Relaxed structures from a DFT study of SiH2I2 adsorbed on Ni/Si-terminated NiSi(111) precovered with 1.9 Me-amd per nm²

They can include metastable forms and reference structures, such as a clean host or a free molecule. Learned potentials proposed many of the starting structures, and made any amorphous part.

A slab (C12H29I2N6Ni56Si65), relaxed in rev-vdW-DF2 with the first 68 atoms held:
170
Lattice="12.7812 0 0 -2.3901 12.0786 0 0 0 27.5" pbc="T T F"
Si 12.391 1.375 6
Si 5.402 4.395 6
Si 11.196 7.415 6
Si 4.207 10.434 6
Ni 7.761 0.351 6.214
Ni 0.773 3.371 6.214
Ni 6.566 6.391 6.214
Ni -0.422 9.41 6.214
Si 2.795 2.331 6.349
Si 8.588 5.351 6.349
Si 1.6 8.37 6.349
Si 7.393 11.39 6.349
Si 8.068 2.721 6.425
Si 1.08 5.741 6.425
Si 6.873 8.76 6.425
Si -0.115 11.78 6.425
Ni 10.09 1.681 6.56
Ni 3.102 4.701 6.56
Ni 8.895 7.72 6.56
Ni 1.907 10.74 6.56
Si 5.46 0.657 6.774
Si 11.253 3.677 6.774
Si 4.265 6.697 6.774
Si 10.058 9.716 6.774
Ni 4.741 2.824 7.511
Ni 10.534 5.844 7.511
Ni 3.546 8.863 7.511
Ni 9.339 11.883 7.511
Ni 1.213 1.257 7.78
Ni 7.006 4.277 7.78
Ni 0.018 7.296 7.78
Ni 5.811 10.316 7.78
Si 7.483 0.404 8.517
Si 0.494 3.424 8.517
Si 6.288 6.444 8.517
Si -0.7 9.463 8.517
Ni 8.646 2.4 8.731
Ni 1.658 5.42 8.731
Ni 7.451 8.439 8.731
Ni 0.463 11.459 8.731
Si 10.668 1.36 8.866
Si 3.16 1.75 8.942
Si 3.68 4.38 8.866
Si 8.953 4.77 8.942
Si 9.473 7.399 8.866
Si 1.965 7.789 8.942
Si 2.485 10.419 8.866
Si 7.758 10.809 8.942
Ni 5.182 0.71 9.077
Ni 10.975 3.73 9.077
Ni 3.987 6.749 9.077
Ni 9.78 9.769 9.077
Si 6.345 2.706 9.291
Si -0.643 5.725 9.291
Si 5.15 8.745 9.291
Si -1.838 11.765 9.291
Ni -0.166 1.853 10.028
Ni 5.627 4.873 10.028
Ni -1.362 7.892 10.028
Ni 4.432 10.912 10.028
Ni 9.087 0.286 10.296
Ni 2.099 3.306 10.296
Ni 7.892 6.325 10.296
Ni 0.904 9.345 10.296
Si 8.368 2.453 11.033
Si 1.38 5.472 11.033
Si 7.173 8.492 11.033
Si 0.185 11.512 11.033
Ni 3.738 1.447 11.242
Ni 9.53 4.467 11.25
Ni 8.336 10.474 11.215
Ni 2.535 7.493 11.285
Si 5.751 0.375 11.401
Si 11.511 3.386 11.408
Si 4.531 6.408 11.415
Si 10.373 9.424 11.436
Si 2.877 9.827 11.424
Si 11.015 0.773 11.471
Si 4.036 3.805 11.455
Si 9.848 6.803 11.503
Ni 6.04 2.73 11.553
Ni -0.916 5.744 11.607
Ni 4.908 8.757 11.571
Ni -2.122 11.786 11.578
Si 1.461 1.698 11.73
Si 7.264 4.718 11.74
Si 0.239 7.771 11.768
Si 6.042 10.808 11.766
Ni 0.644 3.877 12.579
Ni 6.458 6.908 12.574
Ni -0.472 9.964 12.617
Ni 7.604 0.912 12.66
Ni 2.926 5.328 12.846
Ni 8.734 8.374 12.833
Ni 1.789 11.379 12.778
Ni 9.932 2.324 12.866
Si 3.393 1.326 13.636
Ni 3.473 9.342 13.603
Si 7.953 10.421 13.588
Ni 11.482 0.413 13.695
Ni 4.464 3.417 13.699
Si 9.2 4.411 13.656
Si 2.161 7.367 13.67
Ni 10.384 6.468 13.758
Ni 1.066 1.481 13.872
Si 6.485 2.458 13.874
Ni 6.861 4.65 13.878
Ni 5.63 10.776 13.939
Si 11.896 2.683 14.002
Si -0.142 5.568 14.019
Si 4.868 5.722 14.016
Ni -0.106 7.803 13.96
Si 5.689 8.555 13.987
Si 10.672 8.853 14.025
Si -1.797 11.34 13.979
Si 2.233 3.575 14.213
Si 8.1 6.653 14.233
Si 1.299 9.696 14.223
Si 3.549 11.615 14.164
Si 9.3 0.541 14.26
N 11.936 3.468 15.576
N 4.941 6.539 15.577
C 0.165 4.552 15.714
C 5.98 7.603 15.701
N 1.531 3.992 15.767
N 7.339 7.038 15.772
N 3.036 11.858 15.936
N 1.259 10.287 15.971
H 7.24 0.779 16.219
H 8.487 10.011 16.201
H 10.291 2.414 16.311
H 3.225 5.589 16.297
H -0.081 8.71 16.289
C 10.849 3.339 16.529
H 10.128 4.18 16.467
C 3.853 6.46 16.538
H 3.195 7.353 16.505
C 1.989 11.27 16.538
C 6.277 0.671 16.738
H 5.83 1.674 16.847
H 2.853 2.759 16.829
H -1.076 5.964 16.812
H 4.713 9.02 16.757
H 6.445 9.368 16.837
C 0.262 9.616 16.814
C -0.096 5.472 16.905
H 8.655 5.842 16.886
H 0.675 6.256 16.915
C 5.706 8.557 16.862
C 1.879 3.252 16.978
C 7.66 6.297 16.991
H -0.623 10.249 16.979
H 10.231 11.616 16.998
H 1.13 2.47 17.207
H 6.927 5.488 17.176
Si 9.119 10.696 17.36
H 11.219 3.268 17.564
H 4.23 6.346 17.568
H 6.486 0.241 17.727
H 5.761 8.063 17.846
H 0.681 9.314 17.785
H 1.972 3.92 17.852
H -0.064 4.941 17.87
H 7.691 6.958 17.872
C 1.605 11.726 17.924
H 4.304 0.682 18.098
H 0.52 11.666 18.063
I 7.425 12.026 18.573
H 2.074 11.098 18.7
I 10.006 8.96 18.894

A slab (C12H29I2N6Ni56Si65), relaxed in rev-vdW-DF2 with the first 68 atoms held:
170
Lattice="12.7812 0 0 -2.3901 12.0786 0 0 0 27.5" pbc="T T F"
Si 12.391 1.375 6
Si 5.402 4.395 6
Si 11.195 7.415 6
Si 4.207 10.434 6
Ni 7.761 0.351 6.214
Ni 0.773 3.371 6.214
Ni 6.566 6.391 6.214
Ni -0.422 9.41 6.214
Si 2.795 2.331 6.349
Si 8.588 5.351 6.349
Si 1.6 8.37 6.349
Si 7.393 11.39 6.349
Si 8.068 2.721 6.425
Si 1.08 5.741 6.425
Si 6.873 8.76 6.425
Si -0.115 11.78 6.425
Ni 10.09 1.681 6.56
Ni 3.102 4.701 6.56
Ni 8.895 7.721 6.56
Ni 1.907 10.74 6.56
Si 5.46 0.657 6.774
Si 11.253 3.677 6.774
Si 4.265 6.697 6.774
Si 10.058 9.716 6.774
Ni 4.741 2.824 7.511
Ni 10.534 5.844 7.511
Ni 3.546 8.863 7.511
Ni 9.339 11.883 7.511
Ni 1.213 1.257 7.78
Ni 7.007 4.277 7.78
Ni 0.018 7.296 7.78
Ni 5.811 10.316 7.78
Si 7.483 0.404 8.517
Si 0.494 3.424 8.517
Si 6.288 6.443 8.517
Si -0.701 9.463 8.517
Ni 8.646 2.4 8.731
Ni 1.658 5.42 8.731
Ni 7.451 8.439 8.731
Ni 0.463 11.459 8.731
Si 10.668 1.36 8.866
Si 3.16 1.75 8.942
Si 3.68 4.379 8.866
Si 8.953 4.77 8.942
Si 9.473 7.399 8.866
Si 1.965 7.789 8.942
Si 2.485 10.419 8.866
Si 7.758 10.809 8.942
Ni 5.182 0.71 9.077
Ni 10.975 3.73 9.077
Ni 3.987 6.749 9.077
Ni 9.78 9.769 9.077
Si 6.345 2.706 9.291
Si -0.643 5.725 9.291
Si 5.15 8.745 9.291
Si -1.838 11.765 9.291
Ni -0.167 1.853 10.028
Ni 5.627 4.873 10.028
Ni -1.362 7.892 10.028
Ni 4.432 10.912 10.028
Ni 9.087 0.286 10.296
Ni 2.099 3.305 10.296
Ni 7.892 6.325 10.296
Ni 0.903 9.345 10.296
Si 8.368 2.453 11.033
Si 1.38 5.472 11.033
Si 7.173 8.492 11.033
Si 0.185 11.512 11.033
Ni 9.525 4.46 11.218
Ni 8.342 10.477 11.203
Ni 3.705 1.454 11.252
Ni 2.549 7.495 11.286
Si 5.74 0.402 11.386
Si 11.552 3.395 11.395
Si 4.61 6.454 11.42
Si 10.378 9.434 11.434
Si 2.859 9.854 11.402
Si 11.023 0.773 11.471
Si 4.021 3.839 11.459
Si 9.834 6.832 11.451
Ni -2.137 11.783 11.521
Ni 6.037 2.751 11.552
Ni -0.924 5.761 11.568
Ni 4.9 8.784 11.557
Si 7.226 4.75 11.747
Si 0.231 7.775 11.792
Si 6.059 10.794 11.76
Si 1.404 1.731 11.878
Ni 0.708 3.943 12.609
Ni 7.609 0.898 12.668
Ni -0.523 9.996 12.748
Ni 9.922 2.335 12.815
Ni 6.434 7.022 12.834
Ni 8.765 8.393 12.847
Ni 1.771 11.421 12.79
Ni 3.001 5.424 12.88
Si 3.448 1.423 13.619
Si 9.236 4.409 13.601
Ni 10.386 6.506 13.638
Si 2.219 7.461 13.633
Ni 3.41 9.463 13.572
Si 8.022 10.457 13.602
Ni 11.526 0.502 13.689
Ni 4.527 3.5 13.683
Si 6.525 2.488 13.848
Si -1.599 11.674 13.795
Si 11.849 2.875 13.94
Ni 6.899 4.687 13.91
Si -0.454 5.47 13.924
Ni 5.65 10.739 13.916
Ni -0.092 7.749 14.008
Si 4.91 5.813 14.139
Si 10.646 8.804 14.077
Si 3.576 11.715 14.121
Ni 1.157 1.828 14.183
Si 5.34 8.502 14.208
Si 9.321 0.529 14.281
Si 2.313 3.804 14.297
Si 8.216 6.602 14.314
Si 1.275 9.734 14.257
N 3.091 11.914 15.921
N 1.824 4.202 16.02
N 4.991 5.959 16.019
H 2.487 6.184 15.963
N 1.366 10.267 16.019
H 4.585 3.907 16.099
N 5.409 8.255 16.073
H 7.237 0.958 16.151
N 1.073 2.034 16.169
H 5.495 10.335 16.212
H 0.229 8.55 16.381
H -1.406 12.058 16.506
C 1.86 5.545 16.595
H 0.853 5.998 16.622
Si 8.936 6.405 16.592
I 9.59 9.486 16.612
C 2.102 11.267 16.56
C 6.304 0.77 16.703
C 1.223 3.206 16.737
C 5.271 7.08 16.7
H 12.247 0.814 16.835
H 5.799 1.74 16.849
C 4.945 4.696 16.774
C 0.563 0.902 16.928
H 10.39 6.556 16.868
C 0.572 9.437 16.941
C 5.545 9.467 16.889
I 8.916 3.827 17.069
H 5.951 4.403 17.118
H -0.333 9.946 17.306
H 6.522 9.508 17.396
H 4.263 4.763 17.634
H 2.278 5.544 17.614
H 4.728 9.551 17.626
H 6.581 0.348 17.68
H 8.129 6.846 17.774
H 1.178 9.094 17.795
H 0.837 0.941 17.994
C 1.791 11.671 17.98
H 4.348 0.667 18.12
C 0.717 3.531 18.117
H 0.094 4.436 18.073
C 5.39 7.012 18.2
H 0.748 11.452 18.229
H 0.098 2.727 18.522
H 5.887 6.089 18.515
H 5.957 7.856 18.601
H 4.383 7.025 18.654
H 2.429 11.139 18.707
H 1.543 3.733 18.819

A slab (C12H27N6Ni56Si64), relaxed in rev-vdW-DF2 with the first 68 atoms held:
165
Lattice="12.7812 0 0 -2.3901 12.0786 0 0 0 27.5" pbc="T T F"
Si 12.391 1.375 6
Si 5.402 4.395 6
Si 11.195 7.415 6
Si 4.207 10.434 6
Ni 7.761 0.351 6.214
Ni 0.773 3.371 6.214
Ni 6.566 6.391 6.214
Ni -0.422 9.41 6.214
Si 2.795 2.331 6.349
Si 8.588 5.351 6.349
Si 1.6 8.37 6.349
Si 7.393 11.39 6.349
Si 8.068 2.721 6.425
Si 1.08 5.741 6.425
Si 6.873 8.76 6.425
Si -0.115 11.78 6.425
Ni 10.09 1.681 6.56
Ni 3.102 4.701 6.56
Ni 8.895 7.721 6.56
Ni 1.907 10.74 6.56
Si 5.46 0.657 6.774
Si 11.253 3.677 6.774
Si 4.265 6.697 6.774
Si 10.058 9.716 6.774
Ni 4.741 2.824 7.511
Ni 10.534 5.844 7.511
Ni 3.546 8.863 7.511
Ni 9.339 11.883 7.511
Ni 1.213 1.257 7.78
Ni 7.007 4.277 7.78
Ni 0.018 7.296 7.78
Ni 5.811 10.316 7.78
Si 7.483 0.404 8.517
Si 0.494 3.424 8.517
Si 6.288 6.443 8.517
Si -0.701 9.463 8.517
Ni 8.646 2.4 8.731
Ni 1.658 5.42 8.731
Ni 7.451 8.439 8.731
Ni 0.463 11.459 8.731
Si 10.668 1.36 8.866
Si 3.16 1.75 8.942
Si 3.68 4.379 8.866
Si 8.953 4.77 8.942
Si 9.473 7.399 8.866
Si 1.965 7.789 8.942
Si 2.485 10.419 8.866
Si 7.758 10.809 8.942
Ni 5.182 0.71 9.077
Ni 10.975 3.73 9.077
Ni 3.987 6.749 9.077
Ni 9.78 9.769 9.077
Si 6.345 2.706 9.291
Si -0.643 5.725 9.291
Si 5.15 8.745 9.291
Si -1.838 11.765 9.291
Ni -0.167 1.853 10.028
Ni 5.627 4.873 10.028
Ni -1.362 7.892 10.028
Ni 4.432 10.912 10.028
Ni 9.087 0.286 10.296
Ni 2.099 3.305 10.296
Ni 7.892 6.325 10.296
Ni 0.903 9.345 10.296
Si 8.368 2.453 11.033
Si 1.38 5.472 11.033
Si 7.173 8.492 11.033
Si 0.185 11.512 11.033
Ni 3.741 1.452 11.241
Ni 8.335 10.477 11.205
Ni 9.499 4.465 11.263
Ni 2.541 7.494 11.29
Si 5.764 0.384 11.407
Si 11.496 3.387 11.411
Si 4.043 3.809 11.445
Si 4.574 6.422 11.398
Si 10.386 9.444 11.407
Si 2.862 9.852 11.397
Si 11.008 0.777 11.483
Ni 6.039 2.727 11.533
Si 9.854 6.804 11.468
Ni -0.909 5.737 11.591
Ni 4.893 8.778 11.582
Ni -2.126 11.801 11.58
Si 1.466 1.701 11.73
Si 0.235 7.774 11.768
Si 6.04 10.807 11.791
Si 7.217 4.747 11.892
Ni 0.641 3.879 12.581
Ni 6.511 6.952 12.619
Ni -0.466 9.983 12.602
Ni 7.593 0.911 12.732
Ni 2.91 5.337 12.81
Ni 8.783 8.391 12.803
Ni 1.78 11.408 12.772
Ni 9.918 2.327 12.883
Si 3.407 1.362 13.633
Ni 3.355 9.402 13.569
Si 7.978 10.414 13.576
Ni 11.478 0.429 13.706
Ni 4.479 3.459 13.682
Si 9.265 4.445 13.65
Ni 10.475 6.489 13.704
Si 2.17 7.386 13.666
Si 6.582 2.624 13.798
Ni 1.073 1.505 13.873
Si 4.84 5.868 13.907
Si 11.895 2.698 14.016
Si -0.121 5.573 14.006
Ni -0.079 7.818 13.973
Si 5.317 8.412 13.98
Si 10.719 8.874 13.973
Ni 5.632 10.664 13.971
Si -1.801 11.361 13.982
Si 3.569 11.646 14.116
Si 2.243 3.593 14.21
Ni 6.907 4.859 14.19
Si 8.249 6.725 14.247
Si 1.231 9.754 14.241
Si 9.3 0.482 14.288
N 11.952 3.498 15.59
C 0.186 4.585 15.712
N 1.553 4.04 15.761
H 8.963 8.943 15.875
N 3.068 11.871 15.903
N 7.992 7.096 16.009
N 1.184 10.419 15.967
H 7.328 0.694 16.161
H 5.33 3.628 16.248
N 6.709 5.185 16.157
H 10.303 2.462 16.338
H -0.282 8.969 16.302
H 10.124 4.232 16.433
C 10.853 3.398 16.532
C 1.986 11.358 16.513
C 8.54 8.29 16.648
C 6.384 0.594 16.716
C 7.244 6.232 16.746
H 2.896 2.834 16.825
H -1.059 5.999 16.796
C 0.113 9.864 16.808
H 5.992 1.602 16.908
C 5.819 4.33 16.936
C -0.074 5.519 16.892
H 0.691 6.31 16.882
H -0.725 10.572 16.927
C 1.939 3.354 16.989
H 7.756 8.864 17.166
H 1.187 2.595 17.284
H 5.023 4.906 17.439
H 9.349 8.045 17.36
H 11.212 3.368 17.573
H 6.614 0.095 17.67
H 6.373 3.748 17.695
H 2.077 4.059 17.828
H 0.49 9.561 17.797
H -0.029 5.001 17.864
C 1.633 11.858 17.892
H 0.545 11.932 18.004
H 4.45 0.769 18.078
C 7.044 6.529 18.209
H 6.267 7.301 18.336
H 7.965 6.913 18.663
H 2.003 11.177 18.677
H 6.731 5.639 18.763
